r²SCAN on HSE06 geometries run on wurtzite ZnO (P63mc), In on Zn's site next to a vacancy of Zn, charge 0, spin 1/2, about C1 symmetry, nucleus: Zn with 4 O at 1.93 to 2.00 Å, 2.0 Å from the atom with the most spin (remark: the isotropic part lacks core polarization) finished: isotropic ⁶⁷Zn hyperfine coupling a = -18.8 MHz, axial ⁶⁷Zn hyperfine coupling b (A∥ = a + 2b) = -2.03 MHz